{"compound": "am-SiO₂ with a surface OH concentration of 4.1 per nm²", "system": "N atom (in a molecule with no bond to the surface; bonded to 2 H and C; accepting an H bond from O, donating an H bond to O) of intact adsorbed BuNH2, adsorption density 0.69 nm⁻²", "method": "r2SCAN ΔSCF on r2SCAN+rVV10 geometries", "remark": "not checked against measurements; one small patch, and a learned potential made the glass; the surface is metastable, as it has a lower form", "core-level N 1s binding-energy shift (relative to N bonded to 2 H and C in gaseous BuNH2) [eV]": 0.40, "initial-state part of the N 1s shift (relative to N bonded to 2 H and C in gaseous BuNH2) [eV]": 1.48, "final-state (screening) part of the N 1s shift (relative to N bonded to 2 H and C in gaseous BuNH2) [eV]": -1.08}